| formula | case | theory | remark | result |
|---|---|---|---|---|
| adsorbed MoO2Br2 on Mo(110) with preadsorbed NH at 10.7 per nm² | 1.12 nm² cell | rev-vdW-DF2 | the layer rearranges into a higher form than its reference, and a lower one may exist | shortest bond from adsorbate Mo to surface Mo 2.98 Å; shortest bond from adsorbate O to surface Mo 2.04 Å; longest Mo-Br bond length within the adsorbate 2.56 Å; longest Mo-O bond length within the adsorbate 2.01 Å |
| MoO2(NH2)Br2 adsorbed on Mo/N-terminated β-Mo2N(001) | - | rev-vdW-DF2 | - | shortest bond from adsorbate Mo to surface Mo 2.73 Å; shortest bond from adsorbate Br to surface Mo 2.57 Å; shortest bond from adsorbate N to surface Mo 2.12 Å; shortest bond from adsorbate O to surface Mo 1.93 Å; longest Mo-Br bond length within the adsorbate 2.90 Å; Mo-N bond length within the adsorbate 2.16 Å |